DFT results

| Compound | System | Theory | Remark | Quadrupole coupling C_Q of ¹⁷O [MHz] | Field-gradient asymmetry η |
|---|---|---|---|---|---|
| non-crystalline InGaZnO₄ formed by cooling at 270 kelvin per picosecond | O atom (neighbours Ga at 1.82 Å (which has 3 O), Zn at 1.95 Å (4 O), In at 2.18 Å (6 O); 2.9 Å from the defect) at interstitial H (charge -1; as H on metal; nearest metals Ga at 1.6 Å, Ga at 2.3 Å, In at 2.5 Å, Ga at 3.0 Å and Ga at 3.2 Å) | LAK on r2SCAN geometries | such values missed their lab check; a learned potential made the glass; usually not the lowest form at this charge | 5.87 | 0.31 |